According to r2SCAN+rVV10, an N atom (in a molecule with no bond to the surface; bonded to 2 C and Si; accepting an H bond from O; one of 2 alike) of intact adsorbed SiH2(NEt2)2 on α-cristobalite SiO2 (101) with silanol number αOH = 4.9 nm⁻² (single silanols) (adsorption density 0.61 nm⁻²) has a length of the N–C bond of 1.47 Å, a length of the N–Si bond of 1.74 Å, an acceptor···H separation in the H bond accepted from O–H of 1.93 Å and a z − z(top heavy atom of the adsorbate-free surface) of 2.0 Å.
At the r2SCAN+rVV10 level, an N atom (in C6H18N3Si; bonded to 2 C and Si) of reacted SiH(NMe2)3 (split into C6H18N3Si (on Ru) and H (on Ru)) on adsorbate-free Ru (0001) facet (adsorption density 0.99 nm⁻²) (remark: other products may be lower) shows a length of the N–C bond of 1.45 Å, a length of the N–Si bond of 1.73 Å and a z − z(top heavy atom of the adsorbate-free surface) of 3.6 Å.
At the r2SCAN+rVV10 level, an N atom (in C6H18N3Ti; bonded to 2 C and Ti) of reacted Ti(NMe2)4 (split into C6H18N3Ti (on O and Zn) and C2H6N (on Ga)) on bare amorphous InGaZnO4 substrate (adsorption density 0.86 nm⁻²) (remark: one small patch, and a learned potential made the glass; other products may be lower) shows a length of the N–C bond of 1.45 Å, a length of the N–Ti bond of 1.88 Å and a z − z(top heavy atom of the adsorbate-free surface) of 3.0 Å.
At the r2SCAN+rVV10 level, an N atom (in C6H18N3Zr; bonded to 2 C and Zr, and to Hf of the surface; one of 2 alike) of reacted Zr(NMe2)4 (split into C6H18N3Zr (on Hf and O) and C2H7N (with H from the slab, with no bond to the surface)) on surface-hydroxylated m-HfO2(-111) (2.3 OH_t and 2.3 OH_br per nm²) (adsorption density 0.76 nm⁻²) (remark: other products may be lower) shows a length of the N–C bond of 1.47 Å, a length of the N–Zr bond of 2.19 Å, a d(N–Hf_surf) of 2.35 Å and a z − z(top heavy atom of the adsorbate-free surface) of 0.6 Å.
According to r2SCAN+rVV10, an N atom (in C4H13N2Si; bonded to 2 C and Si; one of 2 alike) of the adsorbed product of the step N-H* + SiH(NMe2)3 → N-SiH(NMe2)2* + HNMe2 on β-Si3N4 (0001) facet functionalized with NH2 at 6.0/nm² and NH at 6.0/nm² (adsorption density 0.67 nm⁻²) (remark: the product may have lower forms) has a length of the N–C bond of 1.45 Å, a length of the N–Si bond of 1.72 Å and a z − z(top heavy atom of the adsorbate-free surface) of 2.6 Å.
At the r2SCAN+rVV10 level, an N atom (in C8H24N4Ta; bonded to 2 C and Ta; one of 2 alike) of reacted Ta(NMe2)5 (split into C8H24N4Ta (on Al and O) and C2H6N (on Al)) on bare α-Al2O3(0001) (coverage 0.73 per nm²) (remark: other products may be lower) shows a length of the N–C bond of 1.46 Å, a length of the N–Ta bond of 2.01 Å and a z − z(top heavy atom of the adsorbate-free surface) of 4.3 Å.
According to r2SCAN+rVV10, an N atom (in C9H24HfN3; bonded to 2 C and Hf, and to Ti of the surface; one of 2 alike) of the adsorbed product of the step Hf(NEtMe)4 → Hf(NEtMe)3* + NEtMe* on bare TiN(100) (coverage 0.86 per nm²) (remark: the product may have lower forms) has a length of the N–C bond of 1.47 Å, a length of the N–Hf bond of 2.10 Å, a d(N–Ti_surf) of 2.42 Å and a z − z(top heavy atom of the adsorbate-free surface) of 2.4 Å.
At the r2SCAN+rVV10 level, an N atom (bonded to 2 C and Si, and to Si of the surface) of intact adsorbed SiMe3(NMe2) on bare Si(100), with buckled dimers (p(2×2)) (coverage 0.85 per nm²) shows a length of the N–C bond of 1.50 Å, a length of the N–Si bond of 1.86 Å, a d(N–Si_surf) of 1.98 Å and a z − z(top heavy atom of the adsorbate-free surface) of 1.6 Å.
At the RPBE at r2SCAN's lattice level, P_C–N_i in 4H-SiC (4H polytype, 0 charge state, C1 symmetry) shows a bond length r(N–C) in the defect centre of 1.431 Å.
According to r2SCAN+rVV10, an N atom (bonded to C and N, and to Mo of the surface) of intact adsorbed 1,2,4-triazole on (110) surface of molybdenum with a 2×1 superstructure of oxygen in threefold hollows at half-monolayer coverage (adsorption density 0.89 nm⁻²) has a length of the N–C bond of 1.34 Å, a N–N bond length of 1.36 Å, a d(N–Mo_surf) of 2.27 Å and a z − z(top heavy atom of the adsorbate-free surface) of 1.1 Å.